Ga2BeO4 (P21/m), biaxially strained by +2.4% in the (001) plane by GGA-PBE → unit-cell edge length a 8.026 Å, lattice parameter b 3.114 Å, lattice constant c 7.748 Å, density 4.233 g/cm^3, mean distance to the closest neighbouring atom 1.759 Å, minimum first-shell distance around Ga 1.831 Å
Ge2Si (P-3m1) by DFT-LDA → lowest optical-branch frequency at the BZ center (negative for an imaginary mode) 66.86 1/cm
BiFeSrBaO6 (F-43m) by revTPSS (remark: not the ground state; doubtful) → density of states within about 0.2 eV of the Fermi energy 0.103 states/eV per atom, spin polarisation in the vicinity of the Fermi level -73.97 %
InYN2 (P4/mmm), -1% strain applied along the [110] axis by GGA-PBE → unit-cell edge length a 3.392 Å, lattice constant c 4.827 Å, density 6.930 g/cm^3, mean distance to the closest neighbouring atom 2.383 Å, minimum first-shell distance around Y 2.383 Å, maximum first-shell Y–neighbour separation r_max 2.414 Å
FeLiS2O8 (C2/m), biaxially strained by +0.75% in the (100) plane by GGA-PBEsol → unit-cell edge length a 7.930 Å, lattice parameter b 5.246 Å, lattice constant c 6.747 Å, density 3.024 g/cm^3, mean distance to the closest neighbouring atom 1.557 Å, minimum first-shell distance around S 1.448 Å
B1 silver(I) chloride, +1.6% strain applied along the [001] axis by GFN1-xTB (tight binding) → calculated VBM–CBM gap 1.82 eV [experimental value: unstrained AgCl (rock-salt, Fm-3m): band gap = 3.2 eV (300 K, indirect)]
Pb2SSe (P-1), P-1 ordered phase by PBEsol0 (remark: doubtful: it includes the strain energy of another functional's geometry) → total-energy difference E − E(ordered C2/m) 1.730 meV/atom
Cd2SrSb2 (P-3m1) by GGA-PBE (remark: doubtful) → density of states within about 0.2 eV of the Fermi energy 0.030 states/eV per atom